DFT results

| formula | space group | theory | remark | calculated band gap Eg [eV] |
|---|---|---|---|---|
| VFeCoBe intermetallic | F-43m, No. 216 | DFT-HSE06 | - | 1.21 |
| Gd2TiO5 | Pnma | DFT-HSE06 | - | 5.14 |
| cesium potassium gallium antimonide (Cs3K3GaSb3) | P63/mmc, No. 194 | HSE06+D3 | - | 0.00 |
| C10Cs6K4Pd3Pt2 | C2/m, No. 12 | DFT-HSE06 | - | 2.24 |
| DyBi2O4Cl | P4/mmm | DFT-HSE06 | 4f levels left out | 2.40 |
| Ba3SrSc2Ta2O12 | P42/mcm | an optimally tuned hybrid with spin-orbit coupling | - | 5.22 |
| Nb2CuC | P63/mmc | DFT-PBEsol | - | 0.00 |
| titanium cadmium nitride (Ti3CdN) | Pm-3m, No. 221 | DFT-PBEsol | - | 0.00 |
| Zr3TaN4 | R-3m | DFT-r2SCAN | - | 0.00 |
| C4NNb4Sc | P4/nmm, No. 129 | DFT-r2SCAN | - | 0.00 |
| AsIrS | Pca21, No. 29 | DFT-HSE06 | - | 2.22 |
| scandium carbide (Sc4C3) | I-43d, No. 220 | DFT-HSE06 | - | 1.01 |
| cesium dysprosium bismuth selenide (CsDyBi2Se5) | Pnma, No. 62 | DFT-HSE06 | 4f levels left out | 1.91 |
| BaKO6TaTi | R3m, No. 160 | DFT-r2SCAN | - | 2.61 |
| As7In8P | F-43m, No. 216 | DFT-HSE06 | - | 0.53 |
| BaMgN4SrW | P21/m, No. 11 | DD-r2SCANH with spin-orbit coupling | - | 3.60 |
| magnesium mercury zinc selenide (MgHg2ZnSe4) | I-42m, No. 121 | TASK | - | 1.36 |
| AlSbTe4Zn4 | R3m, No. 160 | HSE06+D3 | - | 2.16 |
| barium mercury silicide (Ba2HgSi) | Fm-3m, No. 225 | DFT-HSE06 | without spin-orbit coupling | 0.12 |
| MoZn3Ga3 | R3 | DFT-r2SCAN | - | 0.00 |
| gold indium gallium telluride (Au2InGaTe4) | Pccm, No. 49 | DFT-HSE06 | - | 1.22 |
| Ga4Te3Se3 | P1 | DD-r2SCANH with spin-orbit coupling | - | 2.00 |
| GeO6Ti2 | I41/amd, No. 141 | DFT-HSE06 | - | 3.78 |
| tungsten iridium boride (WIrB4) | Pmma, No. 51 | DFT-HSE06 | - | 0.00 |